Simulation summary

Formula  Symmetry  Case  Functional  Remark  Result
Si(100)-(2×1), with one H on each dimer atom  -  band of the symmetric C-H stretch of CH3 bonded to C (3 modes per cell) at the reacting site after the step Si-H* + Hf(NEtMe)4 → Si-Hf(NEtMe)3* + HNEtMe, 1.2 nm² cell  r2SCAN+rVV10  the product may have lower forms  harmonic frequency ω of the band's lowest-frequency mode 3005 cm⁻¹; harmonic wave number of the uppermost mode in the band 3014 cm⁻¹
WSe₂ (bottom)/H-MoSTe (top) bilayer with AbA BaB stacking and Te-Mo-S planes in ascending order  -  registry given bottom first, anions in caps, strained to a shared lattice constant a  DFT-LDA  not checked against measurements  spacing of the atomic planes bounding the van der Waals gap 3.213 Å; ΔV (top vacuum − bottom vacuum) -1328.1 mV; rigid-layer shear mode frequency 20.9 cm⁻¹; interlayer breathing frequency ωLB in the rigid-layer model 29.8 cm⁻¹
wurtzite GaN  P6₃mc  Zr on the Ga site, defect charge +1, conc. 1E20 cm-3, w/o free-carrier scattering, directional avg.  r2SCAN + T-matrix and Boltzmann transport  this method missed its lab check on dopants that give free carriers; the defect's scattering is probably a little low  kL (T = 300 K, boundary scattering length 20 nm) 18.4 W m⁻¹ K⁻¹; kL (T = 300 K, boundary scattering length 100 nm) 45.6 W m⁻¹ K⁻¹; kL (T = 300 K, boundary scattering length 1000 nm) 92.7 W m⁻¹ K⁻¹
amorphous InGaZnO4 of low density (5.53 g/cm³)  -  O atom (bonded to 3 Ga; 3.94 Å from the defect) at interstitial H (charge -1; as H on metal; nearest metals Zn at 1.8 Å, In at 1.9 Å, Ga at 2.6 Å, Zn at 2.7 Å and Ga at 3.4 Å)  r²SCAN  not checked against measurements; a learned potential made the glass; usually not the lowest form at this charge; without the cell's charged background, about 0.2 eV higher per unit of positive charge; with the core hole its sign may differ  initial-state O 1s core-level binding energy shift relative to the O average in the defect-free film 0.75 eV; change in the atom's initial-state O 1s binding energy on introducing the defect -0.01 eV
polar orthorhombic (Pca21) Hf0.5Zr0.5O2 with Y on 18.8% of the cation sites and compensating vacancies on 4.69% of the O sites  -  stress-free, one quasi-random Hf13Zr13Y6O61 cell, single domain, axis 1 the long one and 3 along the polarization as counted from fluorite  HSE  not checked against measurements; the polar phase is strongly distorted; a more distorted form of the stress-free polar phase is lower  piezoelectric tensor component d31 0.0 pm/V; piezoelectric tensor component d32 -1.6 pm/V; piezoelectric tensor component d15 1.2 pm/V; piezoelectric tensor component d24 9.2 pm/V
isolated system of one neutral manganese atom and one neutral lutetium atom  -  energetically lowest electronic state obtained  scalar-relativistic r2SCAN  -  energy of the next electron configuration found above the lowest at 0.3 Å separation 0.13 eV; energy of the next electron configuration found above the lowest at 0.35 Å separation 0.05 eV; energy of the next electron configuration found above the lowest at 0.4 Å separation 0.25 eV; energy of the next electron configuration found above the lowest at 1.3 Å separation 0.90 eV; energy of the next electron configuration found above the lowest at 1.4 Å separation 0.16 eV; energy of the next electron configuration found above the lowest at 1.5 Å separation 0.52 eV
Σ3 (110) twist grain boundary in fluorite NiSi2  -  -  r²SCAN  not checked against measurements  W_sep 1.87 J m⁻²
a free-standing (111) film of 5 cation layers cut from monoclinic (P21/c) HfO2  -  with 4 × (O added as a peroxide) on each face per 49 Å² cell  r2SCAN+rVV10  not checked against measurements  mean bond length of peroxide O bound to 2 cations (at the surface) 2.18 Å; mean Bader charge of peroxide O bound to 2 cations (at the surface) -0.66 e; mean bond length of peroxide O bound to 3 cations (at the surface) 2.20 Å; mean Bader charge of peroxide O bound to 3 cations (at the surface) -0.78 e